First-principles data

* NiSeS in R3̄m, rhombohedral: OFR2 (remark: doubtful: it includes the strain energy of another functional's geometry) enthalpy of formation -0.35 eV per atom
* V6Ni3Pt in Amm2: PET-OMat-S (machine-learned potential) enthalpy of formation -0.23 eV per atom
* RbIF in I4/mmm, tetragonal: HSE06 (remark: doubtful: it includes the strain energy of another functional's geometry) enthalpy of formation -1.86 eV per atom
* VIr₃ in P6₃/mmc, hexagonal: PBEsol enthalpy of formation -0.51 eV per atom
* Cs2PuO2Br4 in C2/m: r2SCAN (remark: doubtful: it includes the strain energy of another functional's geometry) enthalpy of formation -2.20 eV per atom
* BaCu₂Ga₅ in Immm, orthorhombic: PBEsol enthalpy of formation -0.31 eV per atom
* copper indium telluride in Pmn2₁, orthorhombic: r2SCAN+SOC (remark: doubtful: it includes the strain energy of another functional's geometry) enthalpy of formation -0.31 eV per atom [experimental value: CuInTe2 (I-42d): formation enthalpy = -107.1 kJ/mol]
* barium indate in C2/m, monoclinic: SevenNet-l3i5+D3(BJ) (machine-learned potential) enthalpy of formation -2.09 eV per atom